Calculated properties

* Ga2Co (P4/mmm, No. 123), (110)-plane biaxial strain: +1%: r2SCAN+rVV10 N(E) within ~0.2 eV of E_F 0.509 states/eV per atom, Fermi velocity averaged over the Fermi surface 5.564 10⁵ m/s, orientationally averaged unscreened plasma frequency 5.944 eV, mean ρ_0 × λ over crystal directions 9.331 10⁻¹⁶ Ω m², strain energy 2.232 meV atom⁻¹, mean in-plane stress σ_∥ (positive = tensile) 2.434 GPa
* HgNiBa2 (R3m, No. 160): r2SCAN+rVV10 N(E) within ~0.2 eV of E_F 0.848 states/eV per atom, Fermi velocity averaged over the Fermi surface 3.047 10⁵ m/s
* LuTaN2 (P63/mmc): DFT (LDA) N(E) within ~0.2 eV of E_F 0.019 states/eV per atom
* Y3CuSi2Al3 (P-62m): DFT-PBEsol N(E) within ~0.2 eV of E_F 0.481 states/eV per atom, G_Hill 63.94 GPa, E_Hill 156.5 GPa, elastic stiffness constant C11 155.9 GPa, elastic stiffness constant C12 56.52 GPa, elastic stiffness constant C13 63.25 GPa
* AgGaGe5 (P4/mmm): N12 N(E) within ~0.2 eV of E_F 0.344 states/eV per atom
* Cu (Fm-3m), +1.5% biaxial strain in the (110) plane: MN12-L N(E) within ~0.2 eV of E_F 0.287 states/eV per atom, Fermi velocity averaged over the Fermi surface 11.42 10⁵ m/s
* Ni3Ca2P4 (P-4m2, No. 115): DFT (LDA) N(E) within ~0.2 eV of E_F 0.426 states/eV per atom
* MgMoAu2 (P4/mmm), on the lattice of MgMoIr2: LAK N(E) within ~0.2 eV of E_F 0.408 states/eV per atom, Fermi velocity averaged over the Fermi surface 5.836 10⁵ m/s
* TiTaMo2 (Fm-3m): DFT (LDA) N(E) within ~0.2 eV of E_F 1.096 states/eV per atom, Fermi velocity averaged over the Fermi surface 5.226 10⁵ m/s, G_Hill 51.33 GPa, E_Hill 143.1 GPa, elastic stiffness constant C11 330.0 GPa, elastic stiffness constant C12 172.9 GPa
* HfTi3CN3 (P4mm, No. 99): DFT-r2SCAN N(E) within ~0.2 eV of E_F 0.343 states/eV per atom
* ZnZr2C (R-3m, No. 166): DFT-r2SCAN N(E) within ~0.2 eV of E_F 0.349 states/eV per atom, Fermi velocity averaged over the Fermi surface 4.676 10⁵ m/s, orientationally averaged unscreened plasma frequency 3.765 eV, bare in-plane plasma frequency ω_p,ab 4.123 eV, Drude plasma energy ħω_p along the c axis 2.919 eV, mean ρ_0 × λ over crystal directions 18.73 10⁻¹⁶ Ω m²
* RhTi5 (P4/mmm, No. 123): DFT-PBEsol N(E) within ~0.2 eV of E_F 1.270 states/eV per atom, G_Hill 58.86 GPa, E_Hill 154.4 GPa, elastic stiffness constant C11 227.6 GPa, elastic stiffness constant C12 94.32 GPa, elastic stiffness constant C13 111.0 GPa
* FeB-type manganese monoboride (Pnma, No. 62), (100) in-plane biaxial strain of +2%, no out-of-plane cell relaxation: DFT-PBEsol N(E) within ~0.2 eV of E_F 0.521 states/eV per atom, spin polarization P close to the Fermi level 30.35 %, maximum spin magnetic moment on a single atom 1.855 μ_B, strain energy 13.15 meV atom⁻¹, mean in-plane stress σ_∥ (positive = tensile) 12.73 GPa
* HfIrGe2 (P4/nmm): DFT-r2SCAN N(E) within ~0.2 eV of E_F 0.330 states/eV per atom
* VCa2O4 (I4/mmm, No. 139): TPSS N(E) within ~0.2 eV of E_F 0.298 states/eV per atom, spin polarization P close to the Fermi level 85.90 %, maximum spin magnetic moment on a single atom 0.781 μ_B
* Fe4HfMg (F-43m, No. 216): DFT-r2SCAN N(E) within ~0.2 eV of E_F 0.981 states/eV per atom, spin polarization P close to the Fermi level -62.24 %, maximum spin magnetic moment on a single atom 2.457 μ_B
* ordered Zn0.5Mg0.5 (R-3m, No. 166): DFT-PBEsol N(E) within ~0.2 eV of E_F 0.421 states/eV per atom, orientationally averaged unscreened plasma frequency 8.740 eV, bare in-plane plasma frequency ω_p,ab 9.026 eV, Drude plasma energy ħω_p along the c axis 8.139 eV, mean ρ_0 × λ over crystal directions 8.068 10⁻¹⁶ Ω m², basal-plane ρλ 7.676 10⁻¹⁶ Ω m²
* AlZr3 (Pmm2), on the lattice of MgZr3: MS1 N(E) within ~0.2 eV of E_F 1.022 states/eV per atom, Fermi velocity averaged over the Fermi surface 2.355 10⁵ m/s
* Y2Si3 (Fdd2): rSCAN N(E) within ~0.2 eV of E_F 0.387 states/eV per atom
* RbVTe3 (C2221): DFT-HSE06 N(E) within ~0.2 eV of E_F 0.164 states/eV per atom
* ZnIrSc2 (Fm-3m, No. 225): DFT (LDA) N(E) within ~0.2 eV of E_F 0.549 states/eV per atom, Fermi velocity averaged over the Fermi surface 5.141 10⁵ m/s
* Ti2Zr2GeSi (P4mm, No. 99), (001)-plane biaxial strain: -1%: AM05 N(E) within ~0.2 eV of E_F 0.832 states/eV per atom, strain energy 3.076 meV atom⁻¹, mean in-plane stress σ_∥ (positive = tensile) -2.929 GPa
* Hf2MgC (R3m, No. 160): vdW-DF2 N(E) within ~0.2 eV of E_F 0.650 states/eV per atom, Fermi velocity averaged over the Fermi surface 3.279 10⁵ m/s
* GaIrLaCa (Amm2, No. 38): DFT-HSE06 N(E) within ~0.2 eV of E_F 0.521 states/eV per atom, Fermi velocity averaged over the Fermi surface 4.414 10⁵ m/s, G_Hill 26.25 GPa, E_Hill 68.62 GPa, ν_H 0.307, v_L (polycrystal) 3.592 km/s